Q: What does r2SCAN+rVV10 give for an unsaturated bond on a Ge atom bonded to three other Ge atoms, close to the interface of GeO$_{2}$ on Ge(001) (0.9 Å into the Ge from interface 1, total charge 0, reaction: Ge-H + NH3 → Ge-NH2 + H2) (remark: one path at one site in one model; a route with other bond changes is lower; an end point may not be fully relaxed; not checked against measurements)?
A: The energy of the transition state relative to the neutral passivated site alone and NH3 in the gas is 1.95 eV.

Task: estimate the r2SCAN+rVV10 result for a Si dangling bond (backed by three Si) near the interface of HfO2 on Si(001) (0.7 Å into the Si from interface 2, the lower (001) face of Si against HfO2, total charge 0, reaction: Si-H + NH3 → Si-NH2 + H2) (remark: one path at one site in one model; an end point may not be fully relaxed; more than one step, with one saddle converged; not checked against measurements).
Answer: energy of the transition state relative to the neutral passivated site alone and NH3 in the gas 0.27 eV